Calculated properties

When La6RhCo2(10-10) surface in P-31m, No. 162 (slab thickness = 12.1 Å) is calculated with DFT (PBEsol), the surface energy is 1.0 J/m2.
When CoNi3(100) surface in Imm2, No. 44 (slab thickness = 3.7 Å) is calculated with r2SCAN meta-GGA, the surface energy is 2.5 J/m2.
We ran PBEsol+D3(BJ) on Cs2MgSnTe4(100) surface in I-42m, No. 121 (slab thickness = 4.5 Å) and found that its electron affinity is 3.5 eV.
When InGa2N2As(010) surface in Imm2, No. 44 (slab thickness = 5.4 Å) is calculated with r²SCAN+rVV10, the density of states within about 0.2 eV of the Fermi level is 0.192 states/eV per atom.
When TaZn2Ga4 in I4/mmm, No. 139 is calculated with r²SCAN+SOC, the density of states within about 0.4 eV of the Fermi level is 0.342 states/eV per atom.
When Gd2S3-type scandia(100) surface in Pnma, No. 62 (slab thickness = 11.2 Å) is calculated with r²SCAN+rVV10, the surface energy is 1.0 J/m2.
When a neutral Zn-on-Pd antisite (site 3 of 3) in Ba2Pd4Zn3Ga in P-4m2 (30-atom cell) is calculated with r²SCAN+SOC, the density of states within about 0.4 eV of the Fermi level is 0.444 states/eV per atom.
When Pt3Cu2Al10 in I4/mmm is calculated with HSE06 hybrid DFT, the density of states within about 0.4 eV of the Fermi level is 0.309 states/eV per atom.
We ran MACE-MPA-0 (machine-learned potential) on neutral interstitial carbon in Ba8SrPt4 in P-1, No. 2 (26-atom cell, chemical potentials of the pure elements) and found that its formation energy is 2.0 eV.
When Mn2Fe4Ni(10-11) surface in R-3m, No. 166 (slab thickness = 10.5 Å) is calculated with DFT (PBEsol) (remark: doubtful), the surface energy is 3.2 J/m2.
We ran r2SCAN meta-GGA on a neutral Pt vacancy (8-fold site) in Ca2ZrPt3Ge4 in P-4m2 (30-atom cell) and found that its mean outward shift of the defect site's first shell of neighbours is 0.002 Å and its largest shift of a host atom is 0.047 Å.
We ran DFT-LDA on a sheet of HfSn2S2Se4 in C2/m (2 layers) and found that its calculated smallest direct gap is 0.600 eV.
We ran r2SCAN meta-GGA on YPtPdIn in P6_3mc, No. 186 and found that its density of states within about 0.4 eV of the Fermi level is 0.515 states/eV per atom.
We ran r2SCAN meta-GGA on Fe3Ni3Pt8In2 in Fmm2, No. 42 and found that its density of states within about 0.4 eV of the Fermi level is 0.547 states/eV per atom, its spin polarisation near the Fermi level is -46.18 %, its largest spin moment on one atom is 3.448 μB and its energy of mixing from Fe3Pt4In and Ni3Pt4In in the Pmmm structure is -47.94 meV/atom.
We ran r2SCAN meta-GGA on TaCoP in Pnma, No. 62 and found that its density of states within about 0.4 eV of the Fermi level is 0.646 states/eV per atom.
We ran DFT (PBEsol) on a (100) film of Nb8V2Mo (about 8 Å thick (on the ordered crystal's own axes)) and found that its lattice constant a is 4.533 Å, its lattice constant b is 5.311 Å, its mean distance to the nearest neighbour is 2.614 Å and its height between the outermost atoms is 6.088 Å.
We ran MACE-MPA-0 (machine-learned potential) on Hf5Pd3 in P4/mmm, No. 123 (remark: without LO-TO splitting) and found that its highest zone-center phonon frequency is 163 cm-1.
When Bi substituting for In in In2S3 in R-3c (1 in 16) is calculated with SevenNet-0 (machine-learned potential), the substitution energy is 0.5 eV.
When Y2HfGa2(100) surface in P4/mbm, No. 127 (slab thickness = 10.9 Å) is calculated with r2SCAN meta-GGA, the work function is 3.1 eV.
When ScRhGe in Pnma, No. 62 is calculated with HSE06 hybrid DFT (remark: doubtful: it includes the strain energy of another functional's geometry), the formation energy is -1.2 eV/atom.
We ran DFT-LDA on a manganese dopant on a magnesium site in Mg2FeO4 in I4_1/amd, No. 141 (substitution level 1/8) and found that its density of states within about 0.4 eV of the Fermi level is 0.307 states/eV per atom, its spin polarisation near the Fermi level is 99.75 %, its net spin moment of the cell is 21 μB and its largest spin moment on one atom is 3.850 μB.
When a neutral titanium-on-rhodium antisite in TiRhCu4 in F-43m, No. 216 (24-atom cell, chemical potentials of the pure elements) is calculated with PET-OMat-S (machine-learned potential), the formation energy is 0.6 eV.
When C3NH5Br in P-1 is calculated with r²SCAN+rVV10, the calculated band gap is 4.0 eV.
When AgNCO in P2_1/m, No. 11 is calculated with rev-vdW-DF2+SOC, the calculated widest gap near the Fermi level is 2.027 eV and the calculated gap between filled and empty levels is 2.027 eV.
When a tin dopant on an aluminum site in NbCo3Ni3Al in Amm2, No. 38 (substitution level 1/4) is calculated with AM05, the density of states within about 0.4 eV of the Fermi level is 1.027 states/eV per atom, the spin polarisation near the Fermi level is -36.74 %, the net spin moment of the cell is 10.5 μB and the largest spin moment on one atom is 0.971 μB.
When Mo3Al2C in P4132 is calculated with SCAN, the density of states within about 0.4 eV of the Fermi level is 0.629 states/eV per atom.
When a 2D sheet of SnGeSe3 in P2_1/c, No. 14 (1L) is calculated with r²SCAN+rVV10, the hole mass (harmonic mean over directions) is 0.678 m_e.
We ran r2SCAN meta-GGA on Al2C(10-10) surface in P6_3/mmc, No. 194 (slab thickness = 13.5 Å) and found that its density of states within about 0.2 eV of the Fermi level is 0.047 states/eV per atom.
We ran HSE06 hybrid DFT on Ni3Sn2(10-11) surface in R-3m, No. 166 (slab thickness = 4.4 Å) and found that its calculated band gap is 0.0 eV.
We ran r2SCAN meta-GGA on a neutral gallium-on-phosphorus antisite (site 1 of 3) in In5GaP3As3 in Cm, No. 8 (36-atom simulation cell) and found that its mean outward shift of the defect site's first shell of neighbours is 0.040 Å and its largest shift of a host atom is 0.072 Å.
We ran BEEF-vdW on Fe2Pt2Ni3 in I4/mmm, No. 139 and found that its density of states within about 0.2 eV of the Fermi level is 1.170 states/eV per atom, its spin polarisation near the Fermi level is -66.66 % and its largest spin moment on one atom is 2.740 μB.
When a (100)-cut slab of Ba2MgAsSb (roughly 10 angstroms thick, using the ordered phase's crystallographic axes, outermost barium atoms replaced by calcium) is calculated with r2SCAN meta-GGA, the electron affinity is 2.7 eV.